{"formula": "Ge3SSe2", "sg": "No. 15", "xc": "r2SCAN+rVV10", "enthalpy of formation [eV per atom]": -0.18}
{"formula": "LuIr3B2", "sg": "No. 191", "xc": "PBEsol", "enthalpy of formation [eV per atom]": -0.67}